First-principles data

[PBEsol] (101) surface of α-cristobalite SiO2 with 4.9 Q³ silanols/nm², band of the torsion of OH bonded to Si (mixed with the torsion of NH2 bonded to N; 3 modes per cell) at the reacting site after the step O-MoCl4* + N2H4 → O-MoCl3(NHNH2)* + HCl (earlier: MoCl5 binds at O-H and loses Cl as HCl), supercell cross-section 1.6 nm² (remark: not checked against measurements; the product may have lower forms; less sure, as it couples to atoms that were held): I_IR per cell (E ⊥ surface) = 19 km/mol